DFT results

alpha-N$_{4}$Si$_{3}$, palladium atom occupying a silicon lattice site (Pd$_\text{Si}$), at the 6c position, 4 × N at ⟨d⟩ = 1.74 Å / DD-RSH-CAM / ZPL (e⁻ capture at q = -1): 3.65 eV / reorganization energy for electron capture by the q = -1 defect: 0.82 eV / average phonon energy for electron capture in charge state -1: 95 meV / classical energy barrier to non-radiative electron capture by the defect in charge state -1: 2.42 eV / peak emission energy E$_{em}$ for electron capture at charge -1 (if radiative): 2.83 eV / PL FWHM (300 K, electron capture, initial charge -1): 0.68 eV